DFT results

According to rev-vdW-DF2//r2SCAN+rVV10, the reaction O-H* + HBpin → O-B(pin)* + H2 (HBpin = pinacolborane) on methylated amorphous SiO2 (a model of SiOCH), with 2.8 Si-CH3 and 1.4 OH per nm² (1.45 nm² cell) (remark: r2SCAN+rVV10 missed its lab check on barriers; one patch of a glass that a learned potential made; the slab may have a lower form) has a reaction barrier from the adsorbed state of 1.68 eV and an ETS − E(separated reactants) of 0.97 eV.
According to rev-vdW-DF2//r2SCAN+rVV10, the etch step CH3F(g) → CH3 (on 1 Si) + F (on 1 Si) (CH3F breaking its C-F bond) on bare Si(100)-p(2×2) buckled-dimer surface (1.18 nm² cell) (remark: not checked against measurements) has an energy barrier from the adsorbed state of 0.14 eV, a transition-state energy vs. reactants at infinite separation of -0.25 eV, a reverse activation energy of 3.22 eV and an overall activation energy, taken as the largest climb from any state to a later one of 0.14 eV.